Simulation summary

rev-vdW-DF2 run on SiH₂I₂/C54-TiSi₂(131) (Si/Ti-terminated, axis convention a < b < c) (remark: an adsorbate has partly split; some starts fell apart, so it may be short-lived) finished: closest I(ads)–Ti(surf) contact = 2.80 Å, shortest Si(adsorbate)–Si(surface) bond length = 2.43 Å, closest Si(ads)–Ti(surf) contact = 2.70 Å, closest H(ads)–Ti(surf) contact = 2.01 Å, longest iodine-silicon bond length in the adsorbate = 3.01 Å, longest silicon-hydrogen bond length in the adsorbate = 1.59 Å